Crystal, Space group, Case, Functional, Remark, Result
"Co(0001), with a full layer of H in fcc hollows", -, "reaction HfCl4 → HfCl3* + Cl*, 0.84 nm² cell, gas at 10 Pa", transition-state theory on rev-vdW-DF2//r²SCAN+rVV10, this method missed its lab check on sticking probabilities; a higher saddle may lie on the way; another reaction may be faster, "Arrhenius activation energy Ea with the adsorbed state as initial state, T = 250 °C 0.87 eV; log10 of the surface reaction rate constant relative to the adsorbed state, k in s⁻¹, T = 250 °C 3.0; decadic logarithm of the reverse reaction rate constant, k in s⁻¹, at 250 °C 12.1; log10 of the site-normalised forward rate (s⁻¹) at 250 °C, reverse step neglected -6.2"
single gas-phase pair of neutral Be and Ba atoms, -, "lowest state found, referenced to the free atoms", scalar-relativistic LDA, not checked against measurements, interatomic potential energy U(r) at r = 2.6 Å 0.006 eV
substitutional Pb on the Sn site in freestanding 1T-SnS₂ monolayer, -, -, dielectric-dependent range-separated hybrid r²SCAN, one charge is never the lowest in HSE06 (negative U); such values missed their lab check, "(+2/+1) defect level above the top of the valence band 0.89 eV; (+2/+1) defect level below the bottom of the conduction band 2.70 eV; Fermi-level position of the +2/+1 charge-state transition, with the vacuum level as zero -7.14 eV"
the Σ9 (111)/(-1-15)[1-10] asymmetric tilt grain boundary in fcc Rh, -, -, DFT (r2SCAN), this method missed its lab check, specific grain boundary energy 1.243 J/m^2; excess volume per unit interface area 0.23 Å
vacancy-compensated Ge-doped rocksalt GaN (Ge on 18.8% and vacancies on 6.25% of all cation sites), -, "relaxed lattice parameters and positions (zero stress), one Ga₃₆Ge₉N₄₈ SQS, no configurational averaging", DFT (r2SCAN), the same calculation in r2SCAN+rVV10 missed its lab check, energy relative to the wurtzite phase 731.3 meV per formula unit
"amorphous mixed oxide of indium, gallium and zinc in the atomic proportions 4:2:3", -, "O atom (bonded to 2 In and 2 Ga; 3.80 Å from the defect) at an O vacancy (charge +2; the missing O was bonded to 4 In; nearest metals In at 2.3 Å, In at 2.3 Å, In at 2.6 Å, In at 2.6 Å and In at 3.3 Å)", LAK on r²SCAN geometries, such values missed their lab check; a learned potential made the glass, ¹⁷O quadrupole coupling constant (C_Q) -1.92 MHz
gaseous RuOF2, -, 10 Pa in N₂ carrier gas at 100 Pa, unimolecular rate theory on r²SCAN-D4//PBE0-D3(BJ), "the same calculation in ωB97M-V missed its lab check on main-group rates; the fastest channel needs a change of spin, so may be far slower; a ground state's spin is unsure; spin-orbit coupling is treated only roughly", decadic logarithm of the maximum total rate coefficient for single-step unimolecular decomposition in s⁻¹ at 100 °C -47.3; decadic logarithm of the maximum total rate coefficient for single-step unimolecular decomposition in s⁻¹ at 200 °C -34.5; decadic logarithm of the maximum total rate coefficient for single-step unimolecular decomposition in s⁻¹ at 300 °C -26.3; decadic logarithm of the maximum total rate coefficient for single-step unimolecular decomposition in s⁻¹ at 400 °C -20.6
clean α-Al₂O₃(0001) slab, -, "N atom (bonded to H and 2 Si, and to Al of the surface) of intact adsorbed SiMe3(NHSiMe3), θ = 0.73 nm⁻²", r²SCAN ΔSCF on r²SCAN+rVV10 geometries, not checked against measurements, core-level N 1s binding-energy shift (relative to N bonded to H and 2 Si in gaseous SiMe3(NHSiMe3)) 1.27 eV; initial-state part of the N 1s shift (relative to N bonded to H and 2 Si in gaseous SiMe3(NHSiMe3)) 2.27 eV; final-state (screening) part of the N 1s shift (relative to N bonded to H and 2 Si in gaseous SiMe3(NHSiMe3)) -1.00 eV
organosilicate glass (SiCOH) with CH2 as a quarter of its bridges (modelled as Si32C16O48H32), -, "reaction Si-C + H2O → Si-OH + H-C of one molecule with one Si-C bond, mean over 3 typical bonds", rev-vdW-DF2 on r²SCAN+rVV10 geometries, "barely checked against measurements; the glass is a bond-switching model; probably about 0.2 eV too low, to judge by coupled cluster on molecules", energy of the transition state with respect to the separated reactants (free molecule and glass) 1.87 eV; barrier height from the molecule's lowest-energy configuration adjacent to the bond 2.28 eV
amorphous InGaZnO₄ with 0.9 HCl nm⁻² adsorbed on the clean surface, -, 1.16 nm² surface cell, rev-vdW-DF2//r²SCAN+rVV10, one patch of a glass that a learned potential made, "change in the vacuum level from the unmodified surface, with potentials aligned deep in the slab -0.09 eV"
oxygen vacancy near the interface of a HfO₂/SiO₂ bilayer on (001)-oriented Si₀.₇₅Ge₀.₂₅ strained to the lattice parameter of Si, -, "2.6 Å into the amorphous SiO2 from interface 1, the upper (001) face of Si0.75Ge0.25 against SiO2, total charge 0, reaction: among the atoms of Si-Si + H2, a step that breaks H-H and forms Hf-O, Si-H and Si-H", hybrid DFT (HSE06), one path at one site in one model; a more direct path may be much lower; not checked against measurements, reverse barrier 3.95 eV
TiSnSb, Fddd, "r2SCAN structure, axes a < b < c", DFT (r2SCAN), -, average Fermi velocity 4.68 ×10⁵ m/s